Simulation summary

At the RPBE on r2SCAN geometries level, migration of the Al interstitial in titanium disilicide [Cmcm, orthorhombic] (axes a < c < b) (remark: not checked against measurements) shows an Em in the (010) plane of 1.00 eV, an Em (3D) of 1.79 eV and a solution energy at the highest saddle point, relative to bulk Al of 5.01 eV.

At the r2SCAN meta-GGA level, diffusion of the pair of substitutional W and a vacancy on Ni sites along the (110) twin boundary in MnP-type NiSi (remark: not checked against measurements) shows an Em along [001] of 2.36 eV, an Em along [11̄0] of 2.36 eV, an excess migration barrier over bulk for the easiest direction of 0.16 eV and a migration barrier in the easiest direction minus the bulk's, plus the segregation energy of -0.83 eV.